Formula  Symmetry  Theory  Remark  Theoretical VBM–CBM gap [eV]
TlAl2ClF6  P4bm  HSE06  -  4.99
PbHgCl4  I4_1/a, #88  HSE06+D3  -  4.01
Cs2TlAgF6  Fm-3m, #225  HSE06  -  2.39
PbFe2F6  C2/c, #15  r2SCAN+U  -  2.82
Ca2AlAsO6  P2_1/c, #14  HSE06  -  4.79
Cs4SnCl6  R-3c, #167  r2SCAN  -  3.92
K2Ca3Ge8  C2/m, #12  r2SCAN  -  2.05
NaTl3Mo2O8  P-3m1, #164  HSE06  -  4.41
NiMn3S6  C2/m, #12  r2SCAN  -  0.00
Li4NF  R-3m, #166  HSE06  -  1.94
InPaO4  I4_1/a, #88  r2SCAN  -  3.43
PrPd2Si2  I4/mmm, #139  PBE  4f levels left out  0.00